DFT results

Compound & Space group & Theory & Energy relative to the composition-weighted average of AgGaS2 and AgGaSe2 in their I-42d forms [meV atom⁻¹] \\
\hline
Ag2Ga2Se3S & No. 5 & DFT-LDA & 2.166 \\